Computed values

CuIn2SbS2 (I-4m2) by DFT-PBEsol => length of lattice vector a 4.209 Å, length of lattice vector c 16.84 Å, calculated density 5.334 g/cm^3, average nearest-neighbor distance 2.475 Å
Fe₉Ga₂Si (I4/mmm) by DFT-PBE => calculated density 7.867 g/cm^3, average nearest-neighbor distance 2.472 Å, length of lattice vector a 3.978 Å, length of lattice vector c 17.88 Å, mean Si-site bond distance (CN = 8) 2.437 Å
La₂RuVO₆ (P4/mmm) by DFT-r2SCAN (remark: doubtful) => DOS near E_F (about ±0.2 eV) 0.455 states/eV per atom, largest local spin magnetic moment μ_spin 0.362 μ_B
ordered Ga₀.₂₅In₀.₇₅Sb (Amm2), [010] axis strained uniaxially by +3.6% by DFT-PBEsol => maximum first-shell Sb–neighbour separation r_max 2.862 Å, mean transverse normal strain -1.009 %
K₂S₂O₄ClF (Pm), [100] axis strained uniaxially by -1% by DFT-r2SCAN (remark: doubtful) => electron band mass 0.46 m0
CuPt-ordered InP₀.₅As₀.₅ by DFT-PBE => bulk modulus K 53 GPa
CdZn3SSe3 (R3m), -2% uniaxial strain along [1-100] by revTPSS => hole conductivity effective mass (directional harmonic mean) 0.288 m0
ordered In₀.₅Ga₀.₅Se (P3m1), uniaxial [11-20] strain of +3%, laterally clamped by PBEsol+D3(BJ) => E_strain 5.507 meV per atom, uniaxial stress (tension positive) 2.233 GPa